{"formula": "trigonal Ni9Al2Ge", "sg": "P-3m1, no. 164", "xc": "PBEsol", "remark": "doubtful", "density of states N(E) averaged over approximately E_F ± 0.4 eV [states/eV per atom]": 0.795, "degree of spin polarisation around E_F [%]": -20.43}
{"formula": "hexagonal TiTaAlC", "sg": "P6_3mc, no. 186", "xc": "RPBE", "density of states N(E) averaged over approximately E_F ± 0.4 eV [states/eV per atom]": 0.334}
{"formula": "HfMoV2O8", "sg": "P2", "xc": "PBEsol", "density of states N(E) averaged over approximately E_F ± 0.4 eV [states/eV per atom]": 0.585, "degree of spin polarisation around E_F [%]": 80.14, "largest on-site spin moment [μB]": 1.367}
{"formula": "monoclinic Mo2TiCrN4", "sg": "P2/m, no. 10", "xc": "PBE", "density of states N(E) averaged over approximately E_F ± 0.4 eV [states/eV per atom]": 0.531, "largest on-site spin moment [μB]": 2.198}
{"formula": "InH3", "sg": "Pm-3m", "xc": "PBEsol", "density of states N(E) averaged over approximately E_F ± 0.4 eV [states/eV per atom]": 0.123}
{"formula": "orthorhombic FeTaS4", "sg": "Cmmm, no. 65", "xc": "PBEsol", "density of states N(E) averaged over approximately E_F ± 0.4 eV [states/eV per atom]": 0.650, "largest on-site spin moment [μB]": 1.288}
{"formula": "Zr3Si3C4Ge2", "sg": "P3m1", "xc": "r2SCAN", "density of states N(E) averaged over approximately E_F ± 0.4 eV [states/eV per atom]": 0.287}
{"formula": "Hf3WFe8", "sg": "P3m1", "xc": "PBE", "density of states N(E) averaged over approximately E_F ± 0.4 eV [states/eV per atom]": 1.140, "degree of spin polarisation around E_F [%]": -4.05, "largest on-site spin moment [μB]": 1.706}
{"formula": "monoclinic NbTi3O8", "sg": "C2/m, no. 12", "case": "-2.4% biaxial strain in the (001) plane", "xc": "PBE", "remark": "doubtful: the average over energy may be far from the value at the Fermi level itself, and can even change the other way", "density of states N(E) averaged over approximately E_F ± 0.4 eV [states/eV per atom]": 0.345}
{"formula": "YScV2Si4S4", "sg": "I4mm", "case": "+1.6% biaxial strain in the (001) plane", "xc": "r2SCAN", "density of states N(E) averaged over approximately E_F ± 0.4 eV [states/eV per atom]": 0.432, "strain-induced change in total energy [meV atom⁻¹]": 5.983, "mean biaxial stress (tension positive) [GPa]": 3.716}
{"formula": "Zr2S2TeSe", "sg": "P3m1", "xc": "PBE+D3(BJ)", "density of states N(E) averaged over approximately E_F ± 0.4 eV [states/eV per atom]": 0.188}
{"formula": "trigonal Fe6SnGe2Si3", "sg": "P3m1, no. 156", "case": "+3.6% uniaxial strain along [0001]", "xc": "r2SCAN", "density of states N(E) averaged over approximately E_F ± 0.4 eV [states/eV per atom]": 0.563, "degree of spin polarisation around E_F [%]": -11.00, "largest on-site spin moment [μB]": 2.088}
{"formula": "Hf2ZrNbS8", "sg": "P-3m1", "case": "-3% biaxial strain in the (0001) plane, other dimensions held", "xc": "PBE", "density of states N(E) averaged over approximately E_F ± 0.4 eV [states/eV per atom]": 0.198}
{"formula": "monoclinic Ti4Ta3VC8", "sg": "C2/m, no. 12", "case": "-1.2% uniaxial strain along [001]", "xc": "r2SCAN", "remark": "doubtful: the average over energy may be far from the value at the Fermi level itself, and can even change the other way", "density of states N(E) averaged over approximately E_F ± 0.4 eV [states/eV per atom]": 0.326}
{"formula": "hexagonal RbNi4In6", "sg": "P-6m2, no. 187", "xc": "r2SCAN", "density of states N(E) averaged over approximately E_F ± 0.4 eV [states/eV per atom]": 0.477}
{"formula": "orthorhombic NaSbSTe", "sg": "Pmm2, no. 25", "xc": "LDA", "density of states N(E) averaged over approximately E_F ± 0.4 eV [states/eV per atom]": 0.253}
{"formula": "NbTaTi6Si8", "sg": "Pmm2", "xc": "PBEsol", "density of states N(E) averaged over approximately E_F ± 0.4 eV [states/eV per atom]": 0.594}
{"formula": "triclinic NaNbOH3", "sg": "P-1, no. 2", "case": "at 6 GPa", "xc": "PBE", "density of states N(E) averaged over approximately E_F ± 0.4 eV [states/eV per atom]": 0.229}
{"formula": "Ta2WMoSe8", "sg": "P3m1", "case": "-1.5% biaxial strain in the (0001) plane", "xc": "LDA", "density of states N(E) averaged over approximately E_F ± 0.4 eV [states/eV per atom]": 0.368}
{"formula": "orthorhombic H2MnFeO4", "sg": "Pmc2_1, no. 26", "case": "-1.5% uniaxial strain along [010]", "xc": "PBEsol", "density of states N(E) averaged over approximately E_F ± 0.4 eV [states/eV per atom]": 0.405, "degree of spin polarisation around E_F [%]": -52.27, "largest on-site spin moment [μB]": 3.473, "strain-induced change in total energy [meV atom⁻¹]": 1.053, "uniaxial tensile stress (negative in compression) [GPa]": -2.370}
{"formula": "SnSi5Ge5C", "sg": "Pm", "case": "+2% uniaxial strain along [100], other dimensions held", "xc": "r2SCAN", "density of states N(E) averaged over approximately E_F ± 0.4 eV [states/eV per atom]": 0.085, "strain-induced change in total energy [meV atom⁻¹]": 4.012, "uniaxial tensile stress (negative in compression) [GPa]": 3.155}
{"formula": "monoclinic PtPd2Ni5Si8", "sg": "Pm, no. 6", "case": "-4.5% biaxial strain in the (100) plane", "xc": "RPBE", "density of states N(E) averaged over approximately E_F ± 0.4 eV [states/eV per atom]": 0.278}
{"formula": "mu-Nb6Fe7", "sg": "R-3m, no. 166", "xc": "PBE", "density of states N(E) averaged over approximately E_F ± 0.4 eV [states/eV per atom]": 1.183, "degree of spin polarisation around E_F [%]": -6.04, "largest on-site spin moment [μB]": 1.413}
{"formula": "trigonal Zr8Al4CN3", "sg": "P-3m1, no. 164", "case": "on the lattice of Ti8Al4CN3", "xc": "PBEsol", "density of states N(E) averaged over approximately E_F ± 0.4 eV [states/eV per atom]": 0.470}
{"formula": "orthorhombic MnCuP", "sg": "Pnma, no. 62", "case": "on the lattice of MnNiP", "xc": "optB86b-vdW", "density of states N(E) averaged over approximately E_F ± 0.4 eV [states/eV per atom]": 0.516, "degree of spin polarisation around E_F [%]": -31.64, "largest on-site spin moment [μB]": 1.104}
{"formula": "tetragonal VNbO4", "sg": "I4_1md, no. 109", "case": "no spin", "xc": "r2SCAN", "density of states N(E) averaged over approximately E_F ± 0.4 eV [states/eV per atom]": 0.634}
{"formula": "monoclinic Si6C5Ge", "sg": "Cm, no. 8", "case": "+1.6% uniaxial strain along [001]", "xc": "r2SCAN", "density of states N(E) averaged over approximately E_F ± 0.4 eV [states/eV per atom]": 0.083}
{"formula": "BaPb3", "sg": "R-3m", "case": "-2.25% biaxial strain in the (0001) plane, other dimensions held", "xc": "r2SCAN", "density of states N(E) averaged over approximately E_F ± 0.4 eV [states/eV per atom]": 0.458, "mean biaxial stress (tension positive) [GPa]": -1.878}
{"formula": "monoclinic InB5AsSb5", "sg": "Cm, no. 8", "xc": "r2SCAN", "density of states N(E) averaged over approximately E_F ± 0.4 eV [states/eV per atom]": 0.097}
{"formula": "orthorhombic Ta2WC3", "sg": "Cmcm, no. 63", "xc": "LDA", "density of states N(E) averaged over approximately E_F ± 0.4 eV [states/eV per atom]": 0.385}
{"formula": "δ3-MoN", "case": "-0.8% biaxial strain in the (0001) plane", "xc": "LDA", "density of states N(E) averaged over approximately E_F ± 0.4 eV [states/eV per atom]": 0.389}
{"formula": "monoclinic WMo6CrN8", "sg": "Pm, no. 6", "case": "+2% biaxial strain in the (001) plane", "xc": "revPBE", "density of states N(E) averaged over approximately E_F ± 0.4 eV [states/eV per atom]": 0.481}